With LAK on r2SCAN geometries, we obtain for an O atom (bonded to 3 In and 1 Ga; 3.02 Å from the defect) at an O vacancy holding two H (charge +2; as one H on metal and a hydroxyl; the missing O was bonded to 3 In and 1 Zn; nearest metals In at 2.1 Å, In at 2.2 Å, Zn at 2.7 Å, In at 2.7 Å and Zn at 2.9 Å) in In-Ga-Zn oxide (amorphous, 3:1:1 metal atomic ratio) (remark: such values missed their lab check; a learned potential made the glass) a ¹⁷O C_Q of -1.02 MHz.